At the GGA-PBEsol level, the band of the Si-O stretch of OH bonded to Si (mixed with the motion of the slab's own bonds; 2 modes per cell) at the reacting site after the step O-HfI3* + H2O → O-HfI2(OH)* + HI (earlier: HfI4 binds at O-H and loses I as HI) on hydroxylated (101) face of α-cristobalite SiO2 with 4.9 OH nm⁻² present as single silanols (in-plane cell area of 1.6 nm²) (remark: such values missed their lab check in r2SCAN+rVV10; the product may have lower forms) shows a mean harmonic wavenumber weighted by IR intensity of 975 1/cm.

According to r²SCAN+rVV10, a loss peak (mostly the O-H stretch of hydrogen-bonded OH bonded to two Zn) in the infrared difference spectrum (after less before, reacting groups only, field normal to the surface, 20 cm-1 line width) of the step O-H* + O-AlMe2* → (O)2AlMe* + CH4 (earlier: AlMe3 monomer binds at O-H and loses Me as CH4) on amorphous InGaZnO4 with 6.9 OH per nm² (1.2 nm² cell) (remark: such values missed their lab check in r2SCAN+rVV10; one small patch, and a learned potential made the glass; noisy force constants; the product may have lower forms) has a vibrational frequency in the harmonic approximation of 3581 1/cm.